DFT results

r2SCAN meta-GGA gives the recoil ejection of Sb from the surface of clean GaSb(110) (PKA: outermost Sb with 3 Sb–Ga bonds to the surface, direction: outward normal, cell: 1.58 nm², temperature: 0 K) a mean length of its Sb–Ga bonds with the surface prior to the kick of 2.65 Å, a net atomic charge from Bader analysis of the Sb atom about to be kicked of -0.28 e and an average QTAIM charge of the Ga atoms directly bonded to it before the impulse of 0.32 e.